| Crystal | Case | Method | Remark | Result |
|---|---|---|---|---|
| NdGaO3 with the perovskite structure | orthorhombic Pnma, fully relaxed, pseudocubic setting with a ≤ b ≤ c | r²SCAN+rVV10 | not checked against measurements | mean interoctahedral B–X–B bond angle 154.1 °; greatest deviation of any interaxial angle from 90° 0.8 ° |
| stepped 4H-SiC(0001) surface with bilayer steps, H-terminated except at the reaction site | reaction NH3(g) → NH2* + H* (dissociative adsorption; NH2 goes to the Si atom and H to the C atom) at an atom of a step's edge and the lower terrace's nearest (bare C and bare Si), 2.62 nm² supercell | r²SCAN+rVV10 | not checked against measurements | binding energy before reaction (negative if bound) -0.27 eV; reaction energy from separated reactants to product -4.08 eV |
| first transition state in the aqueous cleavage of the Si-C bond of Si(OH)3-CH2SiH3 (a cluster model of SiC or SiCO) by HF | 3 further explicit waters, etchant at 1 mol/L, dissociative path; at this point: H transfer | ωB97M-V/SMD//B3LYP-D4 | - | Wiberg bond index of the Si–C bond to the leaving group 0.52; charge of the central Si in Knizia's intrinsic atomic orbital scheme 1.91 e; net atomic charge of the leaving C from IAO population analysis -1.13 e |
| AlN(0001), with NH2 on three in four of the top Al atoms and NH3 on the rest | surface Al atom (bonded to 3 N, and to Cl of the adsorbate; 2.0 Å below the adsorbate-free surface's top heavy atom) beside reacted SiCl4 (split into Cl3H2NSi (with NH2 from the slab, with no bond to the surface) and Cl (on Al)), coverage 1.00 per nm² | PBEsol ΔSCF on r²SCAN+rVV10 geometries | its lab check passed, but had no case like this; the slab has an unscreened polarization field; the slab's own field lowers the top's lines by roughly 0.55 eV against the substrate's; other products may be lower | binding energy offset of the aluminum 2p3/2 photoemission peak from the substrate's own peak 0.09 eV |